r2SCAN meta-GGA run on YPt2Be2 (#70) finished: calculated band gap = 0.00 eV
HSE06 hybrid DFT run on TlC19F5 (#143) finished: calculated band gap = 0.09 eV
r2SCAN meta-GGA run on Ni20Al3B6 (Fm-3m) finished: calculated band gap = 0.00 eV
r2SCAN meta-GGA run on KMoReO6 (P4mm) finished: calculated band gap = 0.00 eV
HSE06 hybrid DFT run on LuGaO3 (#161) finished: calculated band gap = 5.30 eV
HSE06 hybrid DFT run on Na2Li3AuSb2 (P63/mmc) finished: calculated band gap = 0.58 eV
r2SCAN meta-GGA run on TlI-type silver chloride (#63) finished: calculated band gap = 1.01 eV [experiment: AgCl (Fm-3m): band gap = 3.2 eV (298 K)]
HSE06 hybrid DFT run on Ba2Mn3As4 (#38) finished: calculated band gap = 0.56 eV
HSE06 hybrid DFT run on HgPdI3 (#2) finished: calculated band gap = 1.09 eV
r2SCAN meta-GGA run on SrAu2Ga2 (#59) finished: calculated band gap = 0.00 eV
r2SCAN meta-GGA run on TiCrB (#189) finished: calculated band gap = 0.00 eV
HSE06 hybrid DFT run on Li5CSe2 (#87) finished: calculated band gap = 4.12 eV
r2SCAN meta-GGA run on ZrRhSb (F-43m) finished: calculated band gap = 1.30 eV
r2SCANh run on LiLu5Ti2O12 (#9) finished: calculated band gap = 4.73 eV
HSE06 hybrid DFT run on BeGa2Te4 (I-4) finished: calculated band gap = 1.64 eV
r2SCAN meta-GGA run on PaPtSi (#194) finished: calculated band gap = 0.00 eV